DFT results

We ran DFT-LDA on the (11-20) surface of In2Ga2AsSb3 (space group P3m1) (6.6 Å film) and found that its valence band maximum below the vacuum level is 5.09 eV.

When a RaSnF₆(11-20) slab (space group R-3, No. 148) (3.8 Å thick) is calculated with HSE, the valence band maximum below the vacuum level is 10.60 eV.

When an α-TeO₂(100) slab (9.7 Å thick) is calculated with mBEEF, the valence band maximum below the vacuum level is 6.19 eV.

When a two-dimensional structure of MnS₆F₂ (space group C2/m, No. 12) (number of layers: 2) is calculated with DFT-LDA (remark: not the ground state), the valence band maximum below the vacuum level is 5.15 eV.

When the (001) surface of RbTiSe2 (space group C2/c) (11.0 Å film) is calculated with r²SCAN, the valence band maximum below the vacuum level is 4.11 eV.

We ran rVV10 on a two-dimensional structure of Hf₃S₂Se₃Te (space group Cm, No. 8) (number of layers: 2) (remark: doubtful) and found that its valence band maximum below the vacuum level is 5.18 eV.

When the (010) surface of SrCaMgP2 (space group Cmc21) (8.2 Å film) is calculated with r²SCAN, the valence band maximum below the vacuum level is 2.92 eV.

We ran r²SCAN on a two-dimensional structure of SnZnTe₂ (remark: doubtful) and found that its valence band maximum below the vacuum level is 5.92 eV.

When the (11-20) surface of Sr2CN2F2 (space group P-3m1) (6.0 Å film) is calculated with HSE, the valence band maximum below the vacuum level is 4.46 eV.

We ran MS0 on a RbK₂H₂F(110) slab (space group I4/mmm, No. 139) (11.2 Å thick) and found that its valence band maximum below the vacuum level is 3.95 eV.

When a two-dimensional structure of As₂O₃ (space group C2, No. 5) (number of layers: 3) is calculated with HSE12s, the valence band maximum below the vacuum level is 6.72 eV.

We ran GGA-PBEsol on a tetragonal YSF(100) slab (20.5 Å thick) and found that its valence band maximum below the vacuum level is 5.54 eV.

When a two-dimensional structure of PbClI (space group P3m1, No. 156) (number of layers: 3) is calculated with vdW-DF-cx (remark: doubtful), the valence band maximum below the vacuum level is 5.87 eV.

We ran rMS-RPBEl on a RbSrCl₂Br(101) slab (space group P4/mbm, No. 127) (7.0 Å thick) (remark: doubtful: the cells may differ in a second way, such as a distortion that only some of them made, so their differences needn't come from the stated change) and found that its valence band maximum below the vacuum level is 5.91 eV.

We ran HSE on a Rb₂HOBr(010) slab (space group P2₁/m, No. 11) (8.8 Å thick) and found that its valence band maximum below the vacuum level is 5.80 eV.

When a (100) film of CaAl2Te4 (about 12 Å thick (on the ordered crystal's own axes)) is calculated with HSE, the valence band maximum below the vacuum level is 6.04 eV.